{"formula": "monoclinic La₂O₆ScTl", "sg": "P2₁/c", "xc": "r²SCAN+SOC", "valence-band spin splitting [meV]": 0.00, "VB spin-splitting coefficient α [eV Å]": 0.00, "conduction band spin-splitting energy [meV]": 0.00, "spin-splitting parameter α of the conduction band [eV Å]": 0.00}
{"formula": "trigonal O₆TeTlV", "sg": "P312", "xc": "r²SCAN+SOC", "valence-band spin splitting [meV]": 0.00, "conduction band spin-splitting energy [meV]": 0.00}
{"formula": "tetragonal AlBa₂FO₃", "sg": "P4/nmm", "xc": "r²SCAN+SOC", "valence-band spin splitting [meV]": 0.00, "VB spin-splitting coefficient α [eV Å]": 0.00, "conduction band spin-splitting energy [meV]": 0.00, "spin-splitting parameter α of the conduction band [eV Å]": 0.00}
{"formula": "monoclinic Cl₄MgNaRb", "sg": "P2₁/m", "xc": "r²SCAN+SOC", "valence-band spin splitting [meV]": 0.00, "VB spin-splitting coefficient α [eV Å]": 0.00, "conduction band spin-splitting energy [meV]": 0.00, "spin-splitting parameter α of the conduction band [eV Å]": 0.00}
{"formula": "monoclinic Br₅CaCdK", "sg": "C2/c", "xc": "r²SCAN+SOC", "valence-band spin splitting [meV]": 0.00, "VB spin-splitting coefficient α [eV Å]": 0.00, "conduction band spin-splitting energy [meV]": 0.00, "spin-splitting parameter α of the conduction band [eV Å]": 0.00}
{"formula": "monoclinic As₂H₂KO₈Sc", "sg": "C2/c", "xc": "r²SCAN+SOC", "valence-band spin splitting [meV]": 0.00, "VB spin-splitting coefficient α [eV Å]": 0.00, "conduction band spin-splitting energy [meV]": 0.00, "spin-splitting parameter α of the conduction band [eV Å]": 0.00}
{"formula": "Cs3PaTe4", "sg": "Cmmm", "xc": "r²SCAN+SOC", "valence-band spin splitting [meV]": 0.00, "VB spin-splitting coefficient α [eV Å]": 0.00, "conduction band spin-splitting energy [meV]": 0.00, "spin-splitting parameter α of the conduction band [eV Å]": 0.00}
{"formula": "tetragonal HP₅Sr₈", "sg": "I4̄", "xc": "r²SCAN+SOC", "valence-band spin splitting [meV]": 0.00, "conduction band spin-splitting energy [meV]": 0.00}
{"formula": "NaNbO2", "sg": "P63/mmc", "xc": "r²SCAN+SOC", "valence-band spin splitting [meV]": 0.00, "VB spin-splitting coefficient α [eV Å]": 0.00, "conduction band spin-splitting energy [meV]": 0.00, "spin-splitting parameter α of the conduction band [eV Å]": 0.00}
{"formula": "orthorhombic AuKO₂", "sg": "Pmmm", "xc": "r²SCAN+SOC", "valence-band spin splitting [meV]": 0.00, "VB spin-splitting coefficient α [eV Å]": 0.00, "conduction band spin-splitting energy [meV]": 0.00, "spin-splitting parameter α of the conduction band [eV Å]": 0.00}
{"formula": "triclinic C₂₆H₂₇NO₄", "sg": "P1", "xc": "r²SCAN+SOC", "valence-band spin splitting [meV]": 0.00, "conduction band spin-splitting energy [meV]": 0.00}
{"formula": "triclinic C₁₃H₁₀O₄", "sg": "P1̄", "xc": "r²SCAN+SOC", "valence-band spin splitting [meV]": 0.00, "VB spin-splitting coefficient α [eV Å]": 0.00, "conduction band spin-splitting energy [meV]": 0.00, "spin-splitting parameter α of the conduction band [eV Å]": 0.00}
{"formula": "tetragonal Fr₂O₇SrTa₂", "sg": "I4/mmm", "xc": "r²SCAN+SOC", "valence-band spin splitting [meV]": 0.00, "VB spin-splitting coefficient α [eV Å]": 0.00, "conduction band spin-splitting energy [meV]": 0.00, "spin-splitting parameter α of the conduction band [eV Å]": 0.00}
{"formula": "orthorhombic S₂Si", "sg": "I2₁2₁2₁", "xc": "r²SCAN+SOC", "valence-band spin splitting [meV]": 7, "conduction band spin-splitting energy [meV]": 0.00}
{"formula": "BiS2", "sg": "C2/m", "xc": "r²SCAN+SOC", "valence-band spin splitting [meV]": 0.00, "VB spin-splitting coefficient α [eV Å]": 0.00, "conduction band spin-splitting energy [meV]": 0.00, "spin-splitting parameter α of the conduction band [eV Å]": 0.00}
{"formula": "orthorhombic FNbO₄Zr", "sg": "P222₁", "xc": "r²SCAN+SOC", "valence-band spin splitting [meV]": 0.00, "conduction band spin-splitting energy [meV]": 0.00, "spin-splitting parameter α of the conduction band [eV Å]": 0.07}
{"formula": "tetragonal F₂I₂K₂Pb", "sg": "I4/mmm", "xc": "r²SCAN+SOC", "valence-band spin splitting [meV]": 0.00, "VB spin-splitting coefficient α [eV Å]": 0.00, "conduction band spin-splitting energy [meV]": 0.00, "spin-splitting parameter α of the conduction band [eV Å]": 0.00}
{"formula": "monoclinic O₉P₃Sb", "sg": "Cc", "xc": "r²SCAN+SOC", "valence-band spin splitting [meV]": 1, "conduction band spin-splitting energy [meV]": 22, "spin-splitting parameter α of the conduction band [eV Å]": 0.13}
{"formula": "hambergite (BBe₂HO₄)", "xc": "r²SCAN+SOC", "valence-band spin splitting [meV]": 0.00, "VB spin-splitting coefficient α [eV Å]": 0.00, "conduction band spin-splitting energy [meV]": 0.00, "spin-splitting parameter α of the conduction band [eV Å]": 0.00}
{"formula": "triclinic C₂₈H₃₆O₂S₄Si₂", "sg": "P1̄", "xc": "r²SCAN+SOC", "valence-band spin splitting [meV]": 0.00, "VB spin-splitting coefficient α [eV Å]": 0.00, "conduction band spin-splitting energy [meV]": 0.00, "spin-splitting parameter α of the conduction band [eV Å]": 0.00}
{"formula": "tetragonal CdSe", "sg": "P4₂/mnm", "xc": "r²SCAN+SOC", "valence-band spin splitting [meV]": 0.00, "VB spin-splitting coefficient α [eV Å]": 0.00, "conduction band spin-splitting energy [meV]": 0.00, "spin-splitting parameter α of the conduction band [eV Å]": 0.00}
{"formula": "triclinic C₁₃H₁₂ClNO", "sg": "P1̄", "xc": "r²SCAN+SOC", "valence-band spin splitting [meV]": 0.00, "VB spin-splitting coefficient α [eV Å]": 0.00, "conduction band spin-splitting energy [meV]": 0.00, "spin-splitting parameter α of the conduction band [eV Å]": 0.00}
{"formula": "monoclinic C₂₃H₁₅BrO", "sg": "P2₁", "xc": "r²SCAN+SOC", "valence-band spin splitting [meV]": 0.00, "conduction band spin-splitting energy [meV]": 1}
{"formula": "trigonal CaCl₆KLa", "sg": "P3̄1c", "xc": "r²SCAN+SOC", "valence-band spin splitting [meV]": 0.00, "VB spin-splitting coefficient α [eV Å]": 0.00, "conduction band spin-splitting energy [meV]": 0.00, "spin-splitting parameter α of the conduction band [eV Å]": 0.00}
{"formula": "antifluorite Na₂O", "xc": "r²SCAN+SOC", "valence-band spin splitting [meV]": 0.00, "VB spin-splitting coefficient α [eV Å]": 0.00, "conduction band spin-splitting energy [meV]": 0.00, "spin-splitting parameter α of the conduction band [eV Å]": 0.00}
{"formula": "monoclinic F₆Li₂Zr", "sg": "C2/c", "xc": "r²SCAN+SOC", "valence-band spin splitting [meV]": 0.00, "VB spin-splitting coefficient α [eV Å]": 0.00, "conduction band spin-splitting energy [meV]": 0.00, "spin-splitting parameter α of the conduction band [eV Å]": 0.00}
{"formula": "monoclinic Bi₃LaS₆", "sg": "P2₁/m", "xc": "r²SCAN+SOC", "valence-band spin splitting [meV]": 0.00, "VB spin-splitting coefficient α [eV Å]": 0.00, "conduction band spin-splitting energy [meV]": 0.00, "spin-splitting parameter α of the conduction band [eV Å]": 0.00}
{"formula": "KPdCl3", "sg": "C2/m", "xc": "r²SCAN+SOC", "valence-band spin splitting [meV]": 0.00, "VB spin-splitting coefficient α [eV Å]": 0.00, "conduction band spin-splitting energy [meV]": 0.00, "spin-splitting parameter α of the conduction band [eV Å]": 0.00}
{"formula": "monoclinic Na₄P₂Se₆", "sg": "C2/m", "xc": "r²SCAN+SOC", "valence-band spin splitting [meV]": 0.00, "VB spin-splitting coefficient α [eV Å]": 0.00, "conduction band spin-splitting energy [meV]": 0.00, "spin-splitting parameter α of the conduction band [eV Å]": 0.00}
{"formula": "monoclinic AgMoO₄Tl", "sg": "P2₁/m", "xc": "r²SCAN+SOC", "valence-band spin splitting [meV]": 0.00, "VB spin-splitting coefficient α [eV Å]": 0.00, "conduction band spin-splitting energy [meV]": 0.00, "spin-splitting parameter α of the conduction band [eV Å]": 0.00}
{"formula": "monoclinic C₅H₈O₄", "sg": "C2/c", "xc": "r²SCAN+SOC", "valence-band spin splitting [meV]": 0.00, "VB spin-splitting coefficient α [eV Å]": 0.00, "conduction band spin-splitting energy [meV]": 0.00, "spin-splitting parameter α of the conduction band [eV Å]": 0.00}
{"formula": "C15H14N2O3", "sg": "C2/c", "xc": "r²SCAN+SOC", "valence-band spin splitting [meV]": 0.00, "VB spin-splitting coefficient α [eV Å]": 0.00, "conduction band spin-splitting energy [meV]": 0.00, "spin-splitting parameter α of the conduction band [eV Å]": 0.00}